crystal & symmetry & case & functional & nuclear quadrupole coupling constant (NQCC) of gallium-69 [MHz] & spin density integrated over the atom's Voronoi cell [electrons] \\
\hline
beta-Ga2O3 & C2/m & Ag on Ga's site, charge +1, spin 1/2, on the Ga site with 6 O at a mean 2.00 Å, about C1 symmetry, nucleus: Ga with 4 O at 1.83 to 1.85 Å, 1.85 Å from the atom with the most spin & PBEsol on HSE06 geometries & 12.7 & 0.003 \\